DFT results

According to DFT-r2SCAN, the Si (001) surface (C2/m) (4.7 Å slab, dangling bonds saturated with H) has a valence band maximum below the vacuum level of 5.42 eV.

At the DFT-PBEsol level, TiNbGe2 (Cmmm) shows an enthalpy of formation of -0.41 eV/atom.

At the PBE+D3(BJ) level, TiPI (P3m1) shows a volume per atom of 22.9 Å³ per atom.

According to DFT-PBE, wurtzite GaP (remark: doubtful) has an average high-frequency dielectric constant of 10.33 and a static refractive index n(0) averaged over directions of 3.215. When GaP (F-43m) is measured, the refractive index is 3.45 (300 K). When GaP (cubic, F-43m) is measured, the electronic permittivity is 9.1.

At the PET-OMat-S (machine-learned potential) level, Pb2Si2GeC3 (Fmm2) (remark: doubtful: it relaxed to a cell whose proportions differ from the given one's by over 8%) shows a volume per atom of 17.6 Å³ per atom.

At the DFT-PBEsol level, a Pb dopant on an Al site in Sc2AlN3 (Cmc2_1) (substitution level 1/6) shows an a-axis length of 10.83 Å, a cell parameter along the b axis of 6.216 Å, a length of lattice vector c of 4.469 Å, an average bond length at the dopant site (4 nearest neighbors) of 2.274 Å and an atomic volume change ΔΩ/Ω0 of 3.435 %.

At the vdW-DF-cx level, Pd4S (P-421c) shows a near-Fermi-level density of states (DOS, window half-width ≈ 0.2 eV) of 0.542 states/eV per atom.

According to BLYP, CsRbSb2O6 (Fm-3m) has an enthalpy of formation of -1.18 eV/atom.

According to PET-MAD-S 1.6 (machine-learned potential), Pb2CGe (R3m) has a bulk modulus B of 54 GPa.

At the PBE+U level, the rutile VO2 (100) surface (P4_2/mnm) (film thickness 9.2 Å) (remark: doubtful: it includes the strain energy of another functional's geometry) shows a γ_surf of 0.33 J/m2.

At the MACE-MPA-0+D3(BJ) (machine-learned potential) level, a neutral N vacancy in willemite-II Si3N4 (I-43d) (28-atom cell, N-rich) shows a defect formation enthalpy ΔHf of 4.63 eV.

According to DFT (LDA), the Cu3Sn (100) surface (Pmmn) (film thickness 8.7 Å) (remark: doubtful: it includes the strain energy of another functional's geometry) has a γ_surf of 1.30 J/m2.

According to rSCAN, a neutral Sn monovacancy (6-fold site) in spinel Sn3N4 (Sn-rich environment, 28 atoms per supercell) (remark: doubtful: it includes the strain energy of another functional's geometry) has a defect formation enthalpy ΔHf of 7.84 eV.

At the DFT-PBEsol level, a Fe dopant on a Pt site (next to 2 S and 2 Te) in PdPt3S3Te (Pm) (doped with 16.7% iron) (remark: doubtful) shows an a-axis length of 6.276 Å.

According to DFT-r2SCAN, a Ta dopant on a Mo site in ordered W0.5Mo0.5Se2 (P-6m2) (substitution level 1/4) (remark: doubtful: it includes the strain energy of another functional's geometry) has a substitution energy of -0.40 eV.

At the PBE+D3 level, a two-dimensional (2D) nanosheet of tetragonal BiOI (1-layer-thick film) shows an electron affinity (EA) of 4.61 eV.

At the DFT-PBEsol level, neutral interstitial H in PdTeSe (P3m1) (27-atom simulation cell) shows a near-Fermi-level density of states (DOS, window half-width ≈ 0.4 eV) of 0.417 states/eV per atom.

According to DFT-r2SCAN, HfTaC2 (P4/mmm) has an a-axis length of 3.214 Å and a length of lattice vector c of 4.535 Å.

At the PET-OMat-S (machine-learned potential) level, the Si3C (100) surface (Pmn2_1) (film thickness 6.7 Å) shows a γ_surf of 1.30 J/m2.

According to PW91, GaAlS3 (C2/m) has a calculated energy band gap of 0.81 eV.

At the DFT-r2SCAN level, the (11-20) surface of w-BN (P63mc) (6.4 Å film) shows an electron affinity (EA) of 2.55 eV. As measured, BN (cubic, F-43m) has an electron affinity of -0.3 eV.

According to DFT (LDA), RbC8 (P6/mmm) has a near-Fermi-level density of states (DOS, window half-width ≈ 0.2 eV) of 0.230 states/eV per atom, a shear modulus (VRH average) of 73.45 GPa, a VRH-averaged elastic modulus E of 179.5 GPa, a c11 of 632.2 GPa, a c12 of 94.83 GPa and a c13 of 11.48 GPa.

At the DFT-PBE level, neutral interstitial O in CuIn5S4Se4 (Cmm2) (28-atom simulation cell, with respect to the elemental phases) shows a defect formation enthalpy ΔHf of -0.27 eV.

At the DFT-PBE level, Ir2PdZnB2 (Cc) shows a density of 12.71 g/cm3, a mean nearest-neighbor separation of 2.189 Å, an a-axis length of 6.640 Å, a cell parameter along the b axis of 10.07 Å, a length of lattice vector c of 5.562 Å and a ∠(a, c) of the conventional cell of 125.7 °.